First-principles data

ZnBeO2 in I-42d, temperature: 300, bands: hse06, carriers: electrons, doping: 18 by perturbation theory (r2SCAN) -> high-frequency dielectric constant ε∞ used in the AMSET calculation 3.6
rhombohedral Bi₆SeO₁₂ in R3̄, No. 148 by DFT (r2SCAN) -> net spin moment 0.00 μB/atom
orthorhombic LiCaSb in Pnma, No. 62 by r2SCANh -> average volume per atom 24.6 Å^3/atom
orthorhombic Ti₈ON₃ in Cmmm, No. 65, (100) surface by DFT (r2SCAN) -> work function Φ 3.56 eV